Computed values

Y2O2Te (310) (space group C2/c) was studied in r2SCAN, where its surface energy equals 0.81 J/m2.
La3AgO6 (space group P2/m) was studied in HSE06, on the structure from r2SCANh, where its electronic permittivity in HSE06 equals 4.70.
Hf2In4C5 (space group R-3m) was studied in r2SCAN, where its volume equals 15.1 Å³/atom.
Within r2SCAN+rVV10, Mg2SeS (space group P-4m2) is found to have a theoretical band gap of 3.44 eV.
Within r2SCAN, Ba6Cd2Zn (021) (space group Fmmm) is found to have a surface energy of 0.39 J/m2.
ZrSb (space group P213) was studied in the Boltzmann equation for a metal (on r2SCAN's electron-phonon coupling, with PBEsol's spin-orbit correction), where its mean free path of electrons at 300 K in r2SCAN, with any correction for spin-orbit coupling equals 8.5 nm, its phonon-limited resistivity at 300 K in r2SCAN, with any correction for spin-orbit coupling equals 24.04 μΩ cm, its resistivity at 300 K of a square wire 8 nm wide in r2SCAN, with any correction for spin-orbit coupling equals 45.2 μΩ cm, its Drude lifetime of the electrons at 300 K equals 14.4 fs, its ratio of the highest to the lowest resistivity by direction in r2SCAN, with any correction for spin-orbit coupling equals 1.00 and its phonon-limited resistivity at 300 K along the best direction in r2SCAN, with any correction for spin-orbit coupling equals 24.04 μΩ cm.
Zr2AlC MAX phase (space group P6_3/mmc) was studied in phonons alone in r2SCAN, at 300 K, where its mean free path of electrons at 300 K in r2SCAN, with any correction for spin-orbit coupling equals 8.5 nm and its phonon-limited resistivity at 300 K in r2SCAN, with any correction for spin-orbit coupling equals 23.47 μΩ cm.
Within r2SCAN, alpha-MnSe is found to have a free path beyond which half of the heat is carried at 300 K by the Boltzmann equation in r2SCAN of 11.0 nm and a share of the heat-carrying phonons' scattering that is by four-phonon collisions at 300 K by the Boltzmann equation in r2SCAN of 23.7 %.